Simulation summary

[r2SCAN+rVV10] ScSbTe3, atomically thin sheet, two layers, turned 180°, Te over Te (remark: doubtful): electron affinity = 3.5 eV
[DFT-LDA] Ge2SSe (space group Pmc21) (remark: doubtful: it includes the strain energy of another functional's geometry): formation energy = -0.2 eV/atom
[PBE+rVV10L] Bi2Se2Te, atomically thin sheet, two layers, parallel, Se over Se: electron affinity = 4.8 eV
[DFT-LDA] NbTaN2 (space group Pmm2), 4 + 4 superlattice: electron effective mass = 0.50 m_e
[r2SCAN+D3(BJ)] Hf2S2TeSe (space group Cm), 1 + 1 superlattice: volume = 26 Å³/atom
[DFT (PBEsol)] Ga2CO (space group R3m): volume = 12 Å³/atom
[PET-OMat-S (machine-learned potential)] ZnBi2 (space group I4/mmm): volume = 27 Å³/atom
[SevenNet-l3i5 (machine-learned potential)] AgAuO (space group Cmme) (remark: doubtful: it relaxed to a cell whose proportions differ from the given one's by over 8%): formation energy = -0.1 eV/atom